t-phase ZrO₂ (space group P42/nmc) with 12.5 cation% Ce, polar-phase (111) in-plane lattice, ε_∥ = -2%, this phase in its lowest-energy epitaxial orientation, single quasirandom Zr₂₈Ce₄O₆₄ supercell by r²SCAN (remark: the same calculation in r2SCAN+rVV10 missed its lab check) -> energy relative to the polar Pca21 film -4.3 meV per formula unit